First-principles data

Q: What does r2SCAN give for cubic AgCu₄Sm [F4̄3m] (remark: 4f moments left out)?
A: The net moment is 0.00 μB/atom.

Task: estimate the r2SCAN+rVV10 result for monoclinic Ba₂BiLaO₆ [C2/m].
Answer: net moment 0.00 μB/atom

Q: What does r2SCAN give for CaPd4As2 [P42/mnm]?
A: The net moment is 0.00 μB/atom.

Task: estimate the r2SCAN result for tetragonal Au₃Ba₈O₁₆Sr₂W [P4̄m2] (remark: the magnetic order is undecided).
Answer: net moment 0.03 μB/atom

Q: What does r2SCAN+rVV10 give for tetragonal HgMg₂S₄Zn [I4̄2m]?
A: The net moment is 0.00 μB/atom.

Task: estimate the r2SCAN result for Ca3Rh4Ga4 [I-43m].
Answer: net moment 0.00 μB/atom

Q: What does HSE06 give for rhombohedral Cd₄S₅Zn [R3m]?
A: The net moment is 0.00 μB/atom.

Task: estimate the HSEsol result for orthorhombic In₃₂PoS₁₅Se₃₂ [Imm2].
Answer: net moment 0.00 μB/atom

Task: estimate the r2SCAN+rVV10 result for ThNiSn [F-43m].
Answer: net moment 0.00 μB/atom

Task: estimate the r2SCAN result for pyrochlore Nd₂O₇Ru₂ (remark: 4f moments left out; the magnetic order is undecided).
Answer: net moment 0.00 μB/atom

Task: estimate the r2SCAN+rVV10 result for hexagonal HgK₆Se₄ [P6₃mc].
Answer: net moment 0.00 μB/atom

Q: What does r2SCAN+U give for monoclinic BiO₄₈Sc₁₁W₁₂ [P2/m]?
A: The net moment is 0.00 μB/atom.